reaction Ru(EtCp)(dmpd)* → Ru(dmpd)* + (EtCp)* on Ru(0001) precovered with 7.5 NH per nm², 1.59 nm² cell, dmpd: 2,4-dimethylpentadienyl by rev-vdW-DF2 (remark: the layer has a lower arrangement that the search missed; DFT didn't follow the whole path) → Ru-C separation at the saddle point for the dissociating bond 2.97 Å, rigid-slab imaginary frequency at the first-order saddle point, given as a positive number 46 cm-1, total net Bader charge of the adsorbed species in the TS geometry -0.47 e, ZPE correction to the forward barrier -0.20 eV